Calculated properties

crystal, symmetry, system, method, calculated band gap [eV]
BaZrSnO5, "C2/m, monoclinic", -, r2SCAN, 3.31
LiSc2CuGaH, "P4/nmm, tetragonal", -, r2SCAN, 0.00
Li2BeO2, Ibam, -, HSE06, 7.54
Fe2SiO3Se, "P-1, triclinic", -, r2SCAN+rVV10, 0.33
Co3Ni4Pt, "P-6m2, hexagonal", -, r2SCAN, 0.00
Al7B16, "P6/mmm, hexagonal", no spin, r2SCAN, 0.00
CsNiO2, "P4_12_12, tetragonal", -, HSE06, 3.10
Cs26Al2P6Te7, "P-3, trigonal", -, SCAN, 0.94